Computed values

interstitial hydrogen in amorphous indium gallium magnesium oxide (In:Ga:Mg = 1:1:1), structure 4, 154 atoms per cell, EF = EC, μ = ½E(H2)
functional: HISS
remark: a learned potential made the glass; not checked against measurements
formation energy E^f[X^q] of the lowest-energy site, q = +1: -0.50 eV
formation energy at the most stable site in charge state -1 (hydride only at charge -1): -0.03 eV
minimum formation energy across sites in the -1 charge state (O–H configuration with two electrons trapped nearby): -0.49 eV